Calculated properties

In3PAs2 (space group P-3m1, trigonal) / MACE-MPA-0 (machine-learned potential) / formation energy: -0.03 eV atom⁻¹
Sr2PdIn2Sn4 (space group I4/mmm), (101) surface, 17.0 Å film / r²SCAN+D3(BJ)-ATM / N(E) within ~0.2 eV of E_F: 0.442 states/eV per atom